Computed values

1. α-cristobalite SiO2(101) with 4.9 single silanols per nm², reaction O-Y(MeCp)2* + O3 → O-Y(MeCp)(MeCpO3)* (oxidant's insertion; following O-H* + Y(MeCp)3 → O-Y(MeCp)2* + MeCpH; the grafted Y is bonded to one O and one OH of the surface), 1.63 nm² cell: r2SCAN+rVV10 (remark: not checked against measurements; an electron probably moves on adsorption; its electronic state is in doubt; the surface has already gained unpaired spins) adsorption energy before reaction (negative if bound) -0.84 eV
2. H/Si(111) at a coverage of one H on every top-layer Si atom, etch step (*Si)GeH2(OH) + H(g) → *Si• + GeH3(OH)(g) (H• breaking the last Ge-Si back bond, from the Ge side), simulation cell of 1.15 nm²: HSE06-D3(BJ)//r2SCAN+rVV10 with a CCSD(T) cluster correction (remark: not checked against measurements) adsorption energy before reaction (negative if bound) -0.01 eV, reaction energy (from the separated reactants to the separated products) -0.76 eV, reaction energy (from the separated reactants to the adsorbed products, before desorption) -1.04 eV, desorption energy of the gaseous product 0.28 eV
3. clean Ge(111) 2×2 surface with Ge adatoms, reaction SiH3CH3(g) → SiH3* + CH3* (dissociative adsorption; SiH3 goes to the Ge rest atom and CH3 to the Ge adatom) at an adatom and the nearest rest atom (bare Ge and bare Ge), A = 1.66 nm² per surface cell: RPBE//r2SCAN+rVV10 (remark: not checked against measurements) adsorption energy before reaction (negative if bound) 0.19 eV, reaction energy (from the separated reactants to the product) -0.16 eV